Task: estimate the HSE06 result for ZnBe2Se3 (#44).
Answer: p-type Fermi surface complexity factor calculated with the HSE06 hybrid functional 1.2, smallest principal hole effective mass (HSE06) 0.27 m0, maximum effective mass of holes over all directions with the HSE06 hybrid functional 1.57 m0, minimum same-k energy spacing between the topmost valence band and the next near the valence band maximum in HSE06 0.07 eV, assured valence-band Fermi surface complexity factor Nv*K* from HSE06 1.2 and assured hole DOS mass mdh calculated with the HSE06 hybrid functional 0.58 m0

Q: What does HSE06 give for CdGeN2 (#122)?
A: The p-type Fermi surface complexity factor calculated with the HSE06 hybrid functional is 1.7, the smallest principal hole effective mass (HSE06) is 0.93 m0, the maximum effective mass of holes over all directions with the HSE06 hybrid functional is 1.22 m0, the minimum same-k energy spacing between the topmost valence band and the next near the valence band maximum in HSE06 is 0.20 eV, the assured valence-band Fermi surface complexity factor Nv*K* from HSE06 is 1.0 and the assured hole DOS mass mdh calculated with the HSE06 hybrid functional is 0.81 m0.

Task: estimate the HSE06 result for ThHfN2Te (#119).
Answer: p-type Fermi surface complexity factor calculated with the HSE06 hybrid functional 11.3, smallest principal hole effective mass (HSE06) 0.39 m0, maximum effective mass of holes over all directions with the HSE06 hybrid functional 33.41 m0, minimum same-k energy spacing between the topmost valence band and the next near the valence band maximum in HSE06 0.06 eV, assured valence-band Fermi surface complexity factor Nv*K* from HSE06 7.3 and assured hole DOS mass mdh calculated with the HSE06 hybrid functional 2.11 m0

Q: What does HSE06 give for MgZnAl2GeTe3 (#26)?
A: The p-type Fermi surface complexity factor calculated with the HSE06 hybrid functional is 1.0, the smallest principal hole effective mass (HSE06) is 0.45 m0, the maximum effective mass of holes over all directions with the HSE06 hybrid functional is 1.74 m0, the minimum same-k energy spacing between the topmost valence band and the next near the valence band maximum in HSE06 is 0.02 eV, the assured valence-band Fermi surface complexity factor Nv*K* from HSE06 is 1.0 and the assured hole DOS mass mdh calculated with the HSE06 hybrid functional is 0.73 m0.